Simulation summary

* (2×1)-reconstructed Si(100) surface with each dimer atom capped by one H, O atom (in ClMoO2; bonded to Mo; one of 2 alike) of the adsorbed product of the step Si-H* + MoO2Cl2 → Si-MoO2Cl* + HCl, 0.85 nm⁻² coverage: PBEsol ΔSCF on r²SCAN+rVV10 geometries (remark: its lab check passed, but had no case like this; the product may have lower forms; less sure, as electrons probably drifted into a level that the hole pulls down) O 1s XPS binding energy referred to the vacuum level of the surface before adsorption and calibrated to a single measured peak 535.25 eV
* fluorinated monoclinic HfO2(-111), with 18.3 F per nm², O atom (bonded to C; one of 5 alike) of intact adsorbed Mo(CO)6, coverage 0.76 per nm²: HSE06 ΔSCF on r²SCAN+rVV10 geometries (remark: its lab check passed, but had no case like this; the surface is metastable, as it has a lower form; a bond of the surface opens) O 1s XPS binding energy referred to the vacuum level of the surface before adsorption and calibrated to a single measured peak 539.70 eV, O 1s binding energy shift relative to the substrate peak 1.75 eV
* hydroxylated α-Al2O3(0001) slab carrying 15.3 bridging OH groups per square nanometer of surface, surface O atom (bonded to H, and to P of the adsorbate; donating an H bond to O; 2.2 Å above the adsorbate-free surface's top heavy atom) beside reacted PF5 (split into F4HOP (with OH from the slab, with no bond to the surface) and F (on Al)), 0.73 nm⁻² coverage: PBEsol ΔSCF on r²SCAN+rVV10 geometries (remark: its lab check passed, but had no case like this; other products may be lower) O 1s XPS binding energy referred to the vacuum level of the surface before adsorption and calibrated to a single measured peak 537.76 eV, O 1s binding energy shift relative to the substrate peak 3.42 eV
* OH-terminated α-cristobalite SiO2(101) bearing 4.9 single Si–OH groups per square nanometer, O atom (in a molecule with no bond to the surface; bonded to C and Si; accepting an H bond from O) of intact adsorbed SiMe3(OEt), 0.61 nm⁻² coverage: r²SCAN ΔSCF on r²SCAN+rVV10 geometries (remark: its lab check passed, but had no case like this) O 1s XPS binding energy referred to the vacuum level of the surface before adsorption and calibrated to a single measured peak 537.76 eV, O 1s binding energy shift relative to the substrate peak -0.22 eV, initial-state contribution to the O 1s core-level shift relative to the substrate peak -0.07 eV, O 1s core-level shift from the substrate line (final-state part only) -0.15 eV
* amorphous HfO2 between TiN(001) electrodes, added O atom (bonded to 5 Ti at 2.05 to 2.26 Å; in the electrode's outer plane) at O on N's site (in the electrode's outer plane) in a stack: LAK ΔSCF on r²SCAN geometries (remark: atoms' shifts narrowly missed their lab check; one small model of the interface; the stack has a lower, rebuilt form; the oxide's binding energies are probably too high) O 1s BE (vs. EF, calibrated to one measured line) 530.71 eV
* GaN(0001), with OH on three in four of the top Ga atoms and H2O on the rest, O atom (in ClMoO2; bonded to Mo; accepting an H bond from O; one of 2 alike) of the adsorbed product of the step O-H* + MoO2Cl2 → O-MoO2Cl* + HCl, coverage 0.95 per nm²: HSE06 ΔSCF on r²SCAN+rVV10 geometries (remark: its lab check passed, but had no case like this; the slab has an unscreened polarization field; the surface is metastable, as it has a lower form; the slab's own field lowers the top's lines by roughly 0.2 eV against the substrate's; the product may have lower forms) O 1s XPS binding energy referred to the vacuum level of the surface before adsorption and calibrated to a single measured peak 535.01 eV
* TaN(001)/monoclinic HfO2(001)/TaN(001), mean line of the regular O atoms 3 to 5.5 Å from the metal in the monoclinic HfO2(001) in a stack: r²SCAN ΔSCF (remark: one small model of the interface; the stack has a lower, rebuilt form; the oxide's binding energies are probably too high) O 1s BE (vs. EF, calibrated to one measured line) 531.67 eV
* InGaZnO4 (amorphous, 6.9 surface OH per nm²), surface O atom (bonded to H and 2 Zn, and to Al of the adsorbate; donating an H bond to O; 1.3 Å below the adsorbate-free surface's top heavy atom) beside reacted AlEt3 (split into C4H10Al (on O) and C2H5 (on Ga)), 0.86 nm⁻² coverage: HSE06 ΔSCF on r²SCAN+rVV10 geometries (remark: its lab check passed, but had no case like this; one small patch, and a learned potential made the glass; the surface is metastable, as it has a lower form; other products may be lower) O 1s XPS binding energy referred to the vacuum level of the surface before adsorption and calibrated to a single measured peak 536.74 eV, O 1s binding energy shift relative to the substrate peak 2.21 eV
* hydroxylated monoclinic ZrO2(-111) surface (4.5 bridging OH/nm²), surface O atom (bonded to 2 Zr, and to Si of the adsorbate; 0.3 Å below the adsorbate-free surface's top heavy atom) beside the adsorbed product of the step O-H* + SiMe3(NMe2) → O-SiMe3* + HNMe2, 0.75 nm⁻² coverage: HSE06 ΔSCF on r²SCAN+rVV10 geometries (remark: its lab check passed, but had no case like this; the product may have lower forms) O 1s XPS binding energy referred to the vacuum level of the surface before adsorption and calibrated to a single measured peak 535.37 eV, O 1s binding energy shift relative to the substrate peak 0.74 eV
* pristine ruthenium (0001) substrate, O atom (in CHO2; bonded to C, and to Ru of the surface) of reacted HCOOH (split into CHO2 (on Ru) and H (on Ru)), 0.99 nm⁻² coverage: PBEsol ΔSCF on r²SCAN+rVV10 geometries (remark: other products may be lower) O 1s BE (vs. EF, one-point calibration to experiment) 531.19 eV
* bare Mo(110), O atom (bonded to C, and to 2 Mo of the surface; one of 2 alike) of intact adsorbed Mo(CO)6, coverage 0.89 per nm²: PBEsol ΔSCF on r²SCAN+rVV10 geometries (remark: its lab check passed, but had no case like this; partly dissociated, with a bond stretched by over 18%) O 1s BE (vs. EF, one-point calibration to experiment) 531.37 eV
* bare TiN (100) substrate, O atom (bonded to H and C, and to Ti of the surface; donating an H bond to O) of intact adsorbed acetylacetone (enol), 0.86 nm⁻² coverage: RPBE ΔSCF on r²SCAN+rVV10 geometries (remark: its lab check passed, but had no case like this) O 1s BE (vs. EF, one-point calibration to experiment) 532.68 eV
* pristine rhodium (111) substrate, O atom (bonded to C, and to Rh of the surface; accepting an H bond from O) of intact adsorbed acetylacetone (enol), 1.01 nm⁻² coverage: PBEsol ΔSCF on r²SCAN+rVV10 geometries (remark: its lab check passed, but had no case like this) O 1s BE (vs. EF, one-point calibration to experiment) 530.55 eV
* pristine tungsten (110) substrate, O atom (in C5MoO5; bonded to C, and to 2 W of the surface) of the adsorbed product of the step Mo(CO)6 → Mo(CO)5* + CO*, 0.88 nm⁻² coverage: r²SCAN ΔSCF on r²SCAN+rVV10 geometries (remark: its lab check passed, but had no case like this; the product may have lower forms) O 1s BE (vs. EF, one-point calibration to experiment) 531.39 eV
* a-HfO2/a-SiO2 capacitor with TiN(001) top and bottom electrodes and an extra 1.7 O atoms per nm², O atom (bonded to 2 Hf at 2.09 to 2.31 Å, 1 Ti at 2.19 Å and 1 La at 2.34 Å; bonded to the added La; 2.1 Å into the amorphous HfO2 from the electrode's outer plane) at La on Hf's site (2.9 Å into the amorphous HfO2 from the electrode's outer plane) in a stack: LAK ΔSCF on r²SCAN geometries (remark: atoms' shifts narrowly missed their lab check; one small model of the interface; includes a wider rearrangement of the stack; the oxide's binding energies are probably too high) O 1s BE (vs. EF, calibrated to one measured line) 530.63 eV